DFT (PBE) predicts that As3Ga4P [P-43m, No. 215] (remark: without LO-TO splitting) has a highest-frequency Γ mode without LO–TO splitting of 323 cm⁻¹.